First-principles data

Within r²SCAN, interstitial N at the coincidence interface of Al3Sc(111) with N-terminated wurtzite AlN(000-1) (solute at its lowest-energy site, one per 1.16 nm², with AlN strained 3.2% and 3.2% to fit a 4:13 surface-cell match at 13.9° rotation) (remark: an idealized interface, with no sites tried inside the AlN) is found to have a distance from the N solute to the nearest Al atom of 1.85 Å, a distance from the N solute to the nearest Sc atom of 2.06 Å, a Bader charge of the N solute of -2.26 e and a N solute Voronoi volume of 11.6 Å³.